Calculated properties

[DFT-r2SCAN] MgCdHg4Se2Te4 in C2: theoretical band gap = 1.55 eV
[DFT-HSE06] MnBiNO in P4/nmm, at 12 GPa: maximum local spin moment = 3.288 μB
[r2SCAN+rVV10] Cu2CdSnO4 in C2: maximum local spin moment = 0.570 μB
[BEEF-vdW] NSe₂ in Im-3: theoretical min. direct gap = 0.387 eV